Simulation summary

| compound | space group | functional | modulus of rigidity [GPa] | Young's modulus E [GPa] | Poisson's ratio (μ) | ρ_calc [g/cm3] | bulk modulus of elasticity [GPa] | Ranganathan–Ostoja-Starzewski anisotropy index |
|---|---|---|---|---|---|---|---|---|
| Zn2NiSbO6 | P21/m | r2SCAN+U | 78.5 | 205 | 0.31 | 6.66 | 176 | 0.19 |
| hexagonal CaMg15 | P-6m2 | DFT-r2SCAN | 18.7 | 48.0 | 0.28 | 1.77 | 37.0 | 0.35 |
| La3MoN5 | I4/mcm | DFT-r2SCAN | 66.4 | 170 | 0.28 | 6.85 | 127 | 0.15 |
| Li12Mo5O17 | P-1 | r2SCAN+U | 67.6 | 166 | 0.23 | 4.42 | 99.6 | 0.59 |
| tetragonal YCoCuSi2 | I-4m2 | DFT-r2SCAN | 89.0 | 218 | 0.22 | 5.83 | 130 | 0.12 |
| tetragonal AgTeSe2 | P4/mmm | r2SCAN+rVV10 | 20.5 | 56.1 | 0.37 | 6.97 | 72.4 | 2.5 |
| monoclinic Li4CrPaO6 | C2 | r2SCAN+U | 45.0 | 116 | 0.30 | 5.49 | 90.7 | 2.0 |
| orthorhombic La3Pt | Pnma | DFT-r2SCAN | 14.5 | 38.7 | 0.33 | 7.88 | 38.8 | 0.98 |
| NiCu2 | C2/m | DFT-r2SCAN | 65.5 | 175 | 0.34 | 9.29 | 181 | 0.38 |
| monoclinic Li2TeO3 | C2/c | r2SCAN+rVV10 | 22.5 | 53.0 | 0.18 | 3.99 | 22.1 | 1.8 |
| orthorhombic Y2Rh2Ga | Immm | DFT-r2SCAN | 34.1 | 93.1 | 0.36 | 7.55 | 113 | 1.6 |
| monoclinic CuPSe4 | C2/c | r2SCAN+rVV10 | 7.2 | 18.9 | 0.32 | 4.21 | 12.2 | 14 |
| monoclinic W5Mo7 | C2/m | DFT-r2SCAN | 140 | 363 | 0.29 | 14 | 292 | 0.12 |
| orthorhombic Ca2La | Cmcm | DFT-r2SCAN | 11.5 | 28.9 | 0.26 | 2.94 | 19.7 | 0.20 |
| monoclinic La6Ge2TeSe3 | C2/m | r2SCAN+rVV10 | 37.2 | 93.7 | 0.26 | 6.17 | 65.5 | 1.5 |
| orthorhombic HfTi2N3 | Immm | DFT-r2SCAN | 179 | 442 | 0.24 | 8.51 | 280 | 0.16 |
| tetragonal Zr2FeAu | P4/mmm | DFT-r2SCAN | 26.8 | 75.2 | 0.40 | 9.82 | 128 | 0.39 |
| rhombohedral Ni3Pd2AuSe8 | R3m | DFT-r2SCAN | 20.5 | 57.1 | 0.40 | 7.32 | 92.1 | 0.34 |
| monoclinic Ag2Sc2SnS6 | C2/m | DFT-r2SCAN | 15.8 | 41.4 | 0.31 | 4.35 | 14.6 | 17 |
| CrTi3Se6 | R-3 | DFT-r2SCAN | 42.4 | 101 | 0.19 | 5.41 | 52.4 | 0.24 |
| tetragonal CaY2Mg3 | P4/mmm | DFT-r2SCAN | 23.0 | 57.2 | 0.24 | 2.79 | 36.9 | 2.1 |
| monoclinic SrLa2YS4 | P2/m | DFT-r2SCAN | 45.1 | 114 | 0.26 | 4.90 | 78.3 | 1.5 |
| tetragonal ZrFeNiSi2 | I-4m2 | DFT-r2SCAN | 98.8 | 248 | 0.25 | 6.35 | 166 | 0.13 |
| hexagonal Hf3CoAl3Ge2 | P-62m | DFT-r2SCAN | 76.3 | 193 | 0.26 | 9.19 | 136 | 0.48 |